Relaxed structures from a DFT study of the reaction RuCl2(CO)3* → RuCl(CO)3* + Cl* on Ru/Si-terminated CsCl-type RuSi(110) precovered with 5.1 Cl per nm²

They can include metastable forms and reference structures, such as a clean host or a free molecule. Learned potentials proposed many of the starting structures, and made any amorphous part.

A slab (Cl5Ru32Si32), relaxed in rev-vdW-DF2 with the first 32 atoms held:
69
Lattice="10.1525 0 0 -3.3842 9.5719 0 0 0 25" pbc="T T F"
Ru 0.846 1.196 6
Si 3.384 1.196 6
Ru 5.922 1.196 6
Si 8.46 1.196 6
Si 0 3.59 6
Ru 2.538 3.59 6
Si 5.076 3.59 6
Ru 7.614 3.59 6
Ru -0.846 5.982 6
Si 1.692 5.982 6
Ru 4.23 5.982 6
Si 6.768 5.982 6
Si -1.692 8.375 6
Ru 0.846 8.375 6
Si 3.384 8.375 6
Ru 5.922 8.375 6
Si 0 0 8.072
Ru 2.538 0 8.072
Si 5.076 0 8.072
Ru 7.614 0 8.072
Ru -0.846 2.393 8.072
Si 1.692 2.393 8.072
Ru 4.23 2.393 8.072
Si 6.768 2.393 8.072
Si -1.692 4.786 8.072
Ru 0.846 4.786 8.072
Si 3.384 4.786 8.072
Ru 5.922 4.786 8.072
Ru -2.538 7.179 8.072
Si 0 7.179 8.072
Ru 2.538 7.179 8.072
Si 5.076 7.179 8.072
Ru 7.596 3.571 10.047
Ru -0.819 5.996 10.048
Ru 0.868 1.2 10.087
Ru 5.923 1.172 10.108
Ru 2.532 3.595 10.133
Si 5.076 3.576 10.147
Ru 4.234 5.99 10.084
Ru 0.841 8.39 10.115
Ru 5.925 8.383 10.119
Si 3.392 1.176 10.213
Si 8.47 1.201 10.184
Si -0.028 3.625 10.173
Si 1.681 5.998 10.191
Si 6.805 5.954 10.215
Si -1.693 8.359 10.166
Si 3.378 8.377 10.191
Ru 4.3 2.408 12.149
Ru -0.85 2.474 12.104
Ru 5.894 4.719 12.115
Ru -2.516 7.157 12.132
Ru 2.558 7.194 12.142
Si 5.066 0.026 12.232
Ru 7.606 0.046 12.172
Si 1.769 2.28 12.211
Si 6.84 2.409 12.169
Ru 0.747 4.781 12.174
Si 3.295 4.863 12.214
Si 5.074 7.124 12.173
Ru -0.95 9.526 12.165
Si 10.124 0.032 12.289
Si 0.025 7.09 12.337
Si 8.331 4.781 12.789
Cl 0.882 3.133 14.164
Cl 4.281 3.951 14.21
Cl -0.736 8.22 14.31
Cl 5.6 9.427 14.327
Cl 8.18 4.808 14.91
